Simulation summary

1. monoclinic SrSO₄ (space group P2₁/c): DFT-r2SCAN density 3.82 g/cm3, atomisation energy per atom 5.11 eV atom⁻¹ [experiment: SrSO4 (celestine, Pnma): density 4 g/cm³]
2. cubic rubidium aluminum oxide (RbAlO₂) (space group Fd3̄m): DFT-HSE06 computed band gap 5.09 eV
3. rhombohedral Ra₂SbI (space group R3̄m): r²SCAN+rVV10 magnetic moment 0.00 μB per atom
4. orthorhombic Ge₂N₂S (space group Cmc2₁): DFT-HSE06 magnetic moment 0.00 μB per atom